According to B2GP-PLYP-D3(BJ)//ωB97X-D3(BJ), the gas-phase ion-pair formation e⁻ + ScH(vinyl)2 → Sc(vinyl)2⁺ + H⁻ + e⁻ (remark: not checked against measurements) has a thermodynamic energy threshold E_thr at 0 K of 8.17 eV.
According to harmonic transition-state theory on rev-vdW-DF2, the reaction cyclo[CH(SiH)CHCHCHCH]* → (Cp)* + SiH* on Ni/Si-terminated NiSi(010) (axes b < a < c) (remark: this method missed its lab check on barriers) has a log10 of the forward rate constant in s⁻¹ at 200 °C of 6.8, a log10 of the forward rate constant in s⁻¹ at 300 °C of 8.0, a log10 of the forward rate constant in s⁻¹ at 400 °C of 8.9 and a lg(k_rev/s⁻¹) at 300 °C, site-normalised, unit coverages of 5.7.
At the transition-state theory on r2SCAN+rVV10 level, the reaction Hf(MeCp)2Me(OMe) → Hf(MeCp)2(OMe)* + Me* (Hf(MeCp)2Me(OMe) = methoxo(methyl)bis(methylcyclopentadienyl)hafnium) at a full inhibitor layer of ethanol (bound by EtOH → C2H5O* + ½ H2; 6.7 per nm²) on clean tungsten (110) surface (1.48 nm² cell, gas at 10 Pa) (remark: not checked against measurements; a product has no bond to the surface, and might desorb; an unconfirmed saddle; the inhibitors move aside, over an unknown barrier; with estimated vibrations) shows a common logarithm of the net per-site reaction rate in s⁻¹ at 150 °C, competition from other reactions ignored of -28.5, a common logarithm of the net per-site reaction rate in s⁻¹ at 250 °C, competition from other reactions ignored of -24.0 and a common logarithm of the net per-site reaction rate in s⁻¹ at 350 °C, competition from other reactions ignored of -21.0.
According to r2SCAN+rVV10, zinc-doped Hf0.5Zr0.5O2, antipolar orthorhombic phase (Pbca), 6.25% of cation sites doped, 3.12% of oxygen sites vacant as compensation (stress-free, one quasi-random Hf15Zr15Zn2O62 cell) has a volume/cation of 33.23 Å^3.
According to ωB97M(2)//PBE0-D3(BJ), the gas-phase reaction TiCl3(NHMe) → TiHCl3 + HN=CH2 (remark: not checked against measurements) has a ΔrH(298 K) of 242.5 kJ mol⁻¹.
According to r2SCAN with half a core hole, an O atom (neighbours Zn at 1.87 Å (which has 4 O), In at 2.03 Å (5 O), In at 2.14 Å (6 O); 2.9 Å from the defect) at an O vacancy (charge +2; the missing O was bonded to 2 In and 1 Ga; nearest metals In at 2.2 Å, Ga at 2.5 Å, Zn at 3.2 Å, Zn at 3.3 Å and In at 3.3 Å) in amorphous 5:1:6 indium-gallium-zinc oxide (remark: such values missed their lab check; a learned potential made the glass; includes a lasting rearrangement of the glass) has a defect-induced shift of the same atom's O K-edge onset of -0.36 eV and a shift in the center of gravity of the O K-edge absorption relative to the same atom without the defect of 0.01 eV.
At the rev-vdW-DF2 level, MoO2Cl2(ads) on Si-terminated t-MoSi2(112) (H precoverage = 7.3 nm⁻²) (1.24 nm² cell) (remark: the surface itself rearranges; the layer rearranges into a higher form than its reference, and a lower one may exist; an adsorbed state may be short-lived; it may split as it lands) shows a nearest-neighbor distance from adsorbate Mo to surface Mo of 2.46 angstrom, a nearest-neighbour Mo_ads–Si_surf distance of 2.70 angstrom, a nearest-neighbour O_ads–Si_surf distance of 1.66 angstrom, a longest intra-adsorbate Mo-Cl bond length of 2.38 angstrom and a longest intra-adsorbate Mo-O bond length of 1.97 angstrom.
According to optB88-vdW//rev-vdW-DF2, the reaction MoCp2* → Mo(cyclo[CCHCHCHCH])(Cp)* + H* on Mo(321) (remark: the same calculation in rev-vdW-DF2 missed its lab check) has an E_a from the adsorbed reactant of 0.53 eV.
According to ωB97M-V/C-PCM//B3LYP-D4, the aqueous reaction CH3COOH + Si(OH)3(OAl(OH)2(H2O)) → Al(OH)2(OC(O)(CH3))(H2O) + Si(OH)4 (undissociated molecules at 1 mol/L in pure water, no explicit solvent) (remark: checked against only a few measurements) has a free-energy change ΔG from reactants to products at 25 °C of 8.4 kJ mol⁻¹.
At the r2SCAN-D4//ωB97X-D3(BJ) level, the gas-phase dissociative electron attachment e⁻ + NHiPr → NiPr + H⁻ (parent molecule: isopropylaminyl radical) (remark: not checked against measurements) shows a thermodynamic energy threshold E_thr at 0 K of 2.89 eV.
According to RPBE//r2SCAN+rVV10, the reaction H* + H* → H2(g) (recombinative desorption) at the two atoms of one dimer (Si-H and Si-H) on H-covered Si(001)-2×1, calculated in a cell of four dimers (1.18 nm² cell) (remark: not checked against measurements) has an E_rxn to fully separated products of 1.84 eV, an E_rxn, adsorbed final state, no desorption of 1.86 eV and a desorption energy E_des (gaseous product) of -0.02 eV.
At the HSE06 on r2SCAN geometries level, an O atom (bonded to 2 In and 2 Zn at 1.95 to 2.30 Å) in amorphous oxide of In and Zn in the atomic ratio 1:5 (defect-free, quenched sample 1) (remark: such values missed their lab check; a learned potential made the glass) shows a ¹⁷O NMR quadrupolar coupling parameter C_Q of 2.62 MHz.
At the scalar-relativistic CCSD(T) level, a single gas-phase pair of neutral N and Kr atoms (lowest electronic state found, spin-unrestricted) (remark: unlike r2SCAN's) shows a number of spin-up minus spin-down electrons with the atoms 0.3 Å apart of 3.
According to r2SCAN+rVV10, the ligand transfer F* + Hhfac → hfac* + HF, which hands hfac to a top Si atom (originally bonded to 3 O and 1 F) on non-crystalline SiO2 with 4.1 F atoms per square nanometre (1.45 nm² cell) (remark: this method missed its lab check on barriers; a lower path may exist; one patch of a glass that a learned potential made) has an energy barrier from the adsorbed state of 1.52 eV, a transition-state energy relative to the separated reactants of 0.83 eV, a reverse reaction barrier with the products still adsorbed of 0.40 eV and a max_(i<j) (E_j − E_i) along the reaction path, including desorption of 1.52 eV.
According to r2SCAN+rVV10, a loss peak (mostly the O-H stretch of OH bonded to two Al; the higher in wavenumber of 2 such) in the infrared difference spectrum (after less before, reacting groups only, field normal to the surface, 20 cm-1 line width) of the step O-H* + SiMe2(NMe2)2 → O-SiMe2(NMe2)* + HNMe2 on hydroxylated α-Al2O3(0001), with 15.3 bridging OH per nm² (1.4 nm² cell) (remark: not checked against measurements; the product may have lower forms) has an integrated IR intensity of a single line as high as the loss peak, per cell of 24 km/mol.
At the transition-state theory on rev-vdW-DF2//r2SCAN+rVV10 level, the reaction H* + H* → H2(g) (recombinative desorption) at the two atoms of one dimer (Si-H and Si-H) on Si(001)-2x1:H containing one surface As atom, placed at the closest like site that is not a bonded neighbour of the reaction site (no H on As, 2.36 nm² cell) (remark: r2SCAN+rVV10 missed its lab check on barriers) shows a lg(k/s⁻¹) at 400 °C of -4.9, a lg(k/s⁻¹) at 600 °C of -0.7, a lg(k/s⁻¹) at 800 °C of 1.9 and a lg(k/s⁻¹) at 1000 °C of 3.8.
According to HSE06 on r2SCAN geometries, interstitial H at the C core of the Frank partial of vacancy type in silicon carbide (SiC) (space group P6_3mc, No. 186) (4H polytype, Burgers vector 1/4[0001], line along ⟨11-20⟩, fault plane (0001), lowest core structure found, one defect per 12.3 Å of line) (remark: the same calculation in r2SCAN missed its lab check in Si) has a defect–dislocation binding energy at E_F = E_V + 0.74 eV, positive for attraction of 2.15 eV and a defect–dislocation binding energy at E_F = E_V + 2.27 eV, positive for attraction of 1.90 eV.
According to ωB97X-D3(BJ), gaseous Bi(NMe2)2⁺ (singlet, cation of: bis(dimethylamido)bismuth) has a distance from the bismuth centre to a ligand nitrogen atom of 2.031 angstrom and a bond angle ∠(N–Bi–N) of 102 °.
According to PBE0-D3(BJ)//ωB97X-D3(BJ), gaseous Ir(Me-amd)2⁺ (singlet, cation of: bis(N,N'-dimethylacetamidinato)iridium) (remark: a ground state's spin is unsure) has a relative electronic energy of the triplet (singlet = 0) of 0.17 eV.
According to transition-state theory on r2SCAN+rVV10, the reaction N-AlMe(OiPr)* + H → N-AlMe* + iPrOH (ligand's removal by a hydrogen atom; following N-H* + AlMe2(OiPr) → N-AlMe(OiPr)* + CH4; the grafted Al is bonded to one N and one NH2 of the surface) on AlN(10-10), outermost Al atoms each bonded to one NH2, outermost N atoms each bonded to one H (0.93 nm² cell) (remark: not checked against measurements; the products lie above the transition state) has a log10 of the rate coefficient in s⁻¹ for crossing the barrier out of the adsorbed state at 300 °C of 6.9 and a log10 of the rate coefficient in s⁻¹ for crossing the barrier out of the adsorbed state at 400 °C of 7.7.
At the optB88-vdW//rev-vdW-DF2 level, cyclo[CH(O)CHCH2CH2CHCH]* + O* → cyclo[CH(O)CHCH2CHCHCH]* + OH* on Ir(111) (remark: not checked against measurements) shows a ΔE_rxn (species adsorbed separately) of -0.39 eV.
According to rev-vdW-DF2//r2SCAN+rVV10, the removal of one surface atom as Ru(g) on clean Ru(0001) surface after uptake of 15.9 O atoms/nm² (0.76 nm² cell) (remark: not checked against measurements; an upper bound) has an energy cost of removal at the easiest site found, with any ligands abstracted from the surface of 8.79 eV.
At the a collision-limit estimate on ωB97M(2)//PBE0-D3(BJ) level, the gas-phase reaction In(hfac)3 → In(hfac)2 + hfac (hfac: hexafluoroacetylacetonato) (remark: not checked against measurements) shows a log₁₀ of the upper-bound high-pressure-limit rate coefficient in s⁻¹ at 200 °C of -21.5, a log₁₀ of the upper-bound high-pressure-limit rate coefficient in s⁻¹ at 300 °C of -13.9 and a log₁₀ of the upper-bound high-pressure-limit rate coefficient in s⁻¹ at 400 °C of -8.5.
According to PBE0-D3(BJ)//ωB97X-D3(BJ), the gas-phase dissociative electron attachment e⁻ + TaO(OMe)3 → TaO(OMe)2⁻ + OCH3 (remark: not checked against measurements) has a thermodynamic energy threshold E_thr at 0 K of 3.89 eV.
At the DFT-r2SCAN level, a substitutional Na impurity at the Si site in α-silicon nitride (on the 6c site with 4 N neighbours at a mean 1.74 Å) shows an unpaired electron number in the q = +3 state of 0.0, an unpaired electron number in the q = +1 state of 0.0, an unpaired electron number in the q = 0 state of 1, an unpaired electron number in the q = -1 state of 0.0, an unpaired electron number in the q = -2 state of 1 and an unpaired electron number in the q = -3 state of 0.0.
At the HSE06 on r2SCAN+rVV10 geometries level, Lu-doped layered hexagonal GaN (16.7% of cation sites, layers held flat) (clamped to the wurtzite phase's (0001) plane at +1% biaxial strain, one quasi-random Ga40Lu8N48 cell) (remark: not checked against measurements) shows a relative energy with respect to the wurtzite film of 416.7 meV per formula unit.
At the LAK + Boltzmann transport with a constant mean free path level, CaCu (space group P2_1/m, No. 11) (r2SCAN structure, axes b < a < c) (remark: not checked against measurements) shows a transverse orbital magnetoresistance Δρ/ρ at Bλ = 100 T nm (averaged over three axes) of 5.3 %, a transverse orbital magnetoresistance Δρ/ρ at Bλ = 1000 T nm (averaged over three axes) of 88 %, an orbital Δρ/ρ (B ∥ I, three-axis average, Bℓ = 100 T nm) of 2.0 % and an orbital Δρ/ρ (B ∥ I, three-axis average, Bℓ = 1000 T nm) of 21 %.
At the DFT-PBEsol level, vacancy-compensated Mg-doped wurtzite Al0.67Sc0.33N (Mg on 12.5% of cation sites, vacancies on 4.17% of N sites) (stress-free, one quasi-random Al26Sc16Mg6N46 cell) shows a piezoelectrically stiffened longitudinal sound velocity along the c axis of 7.73 km s⁻¹.
According to r2SCAN ΔSCF, a hydroxyl's O at interstitial H (charge +1) in amorphous 2:1:1 indium-gallium-zinc oxide (remark: a learned potential made the glass; without the cell's charged background, about 0.2 eV higher per unit of positive charge; some sites aren't minima in HSE06; some sites include a lasting rearrangement of the glass) has an O 1s ⟨ΔE_b⟩ over 27 sites (zero at the mean O binding energy of the film without defects) of 1.62 eV, a lowest of 27 site-resolved oxygen 1s binding-energy shifts, with the oxygen mean in the defect-free film taken as zero of 0.95 eV, a ΔBE(O 1s) relative to the O mean in the defect-free film (max of 27 sites) of 2.35 eV, an average O 1s BE shift for the 6 sites with 2 In and 1 Zn nearest neighbors (vs. the O mean in the defect-free film) of 1.53 eV, an O 1s BE shift vs. the defect-free film's O mean (average of the 7 sites with 3 In as bonded neighbors) of 1.83 eV and an O 1s BE shift vs. the defect-free film's O mean (average of the 4 sites with 1 In, 1 Ga, and 1 Zn nearest neighbors) of 1.49 eV.
At the PBEsol ΔSCF on r2SCAN geometries level, an O atom (bonded to 1 Ti at 1.98 Å and 2 Hf at 2.05 to 2.20 Å; 2.0 Å into the monoclinic HfO2(010) from the electrode's outer plane) in a stack of monoclinic HfO2(010) slab contacted on both sides by TiN(001), with a surplus of 3.7 O atoms nm⁻² (remark: atoms' shifts narrowly missed their lab check; one small model of the interface; the shift's zero is unsure by a few tenths of an eV) shows an O 1s core-electron binding energy shift (ΔCEBE), zeroed at the mean 3 to 5.5 Å from the metal in the monoclinic HfO2(010) layer of -0.47 eV, an initial-state (IS) core-level shift ΔE_IS of O 1s, with the mean binding energy 3 to 5.5 Å away from the metal in monoclinic HfO2(010) taken as zero of 0.02 eV and an O 1s core-level shift (CLS), final-state part only, relative to the mean BE 3–5.5 Å from the metal in the monoclinic HfO2(010) layer of -0.49 eV.
At the ωB97M-V/SMD//B3LYP-D4 with no outer waters level, the aqueous conversion of [Ce(C2O4)(H2O)6]⁺ (dodecahedral, doublet, ligand bound by 2 carboxyl O) to [Ce(C2O4)(H2O)5]⁺ (capped trigonal prismatic, doublet, ligand bound by 2 carboxyl O) (balanced by liquid water; ligand, in any protonation state: oxalate) (remark: not checked against measurements) shows a standard Gibbs energy change (ΔG°, 25 °C) of 4.7 kJ mol⁻¹.
According to r2SCAN on r2SCAN+rVV10 geometries, a Si atom (in C3H9Si; bonded to 3 C, and to Ta of the surface) of reacted SiMe3Cl (split into C3H9Si (on Ta) and Cl (on Ta)) on clean, distorted cubic TaN(100) surface (coverage 0.65 per nm²) (remark: the thin slab distorts; the surface is metastable, as it has a lower form; other products may be lower) has a net Bader charge of the silicon atom in the ground state of 1.86 e, a Bader charge on core-ionised Si, counting the hole's positive charge of 1.14 e and a screening electrons gained by the adsorbate with the core hole (Bader count, which overstates charge transfer) of 0.66.